First-principles data

Q: What does PET-OMat-S (machine-learned potential) give for TiGe3 [No. 139]?
A: The ΔH_f is -0.1 eV atom⁻¹.

Task: estimate the vdW-DF-cx result for ZrTaCu2 [No. 187] (remark: doubtful: it includes the strain energy of another functional's geometry).
Answer: ΔH_f 0.2 eV atom⁻¹

Task: estimate the PET-OMAD-S (machine-learned potential) result for InAl3P2As2 [No. 115].
Answer: ΔH_f -0.4 eV atom⁻¹

Q: What does GGA-PBE give for AgTi3 [No. 139]?
A: The ΔH_f is 0.1 eV atom⁻¹.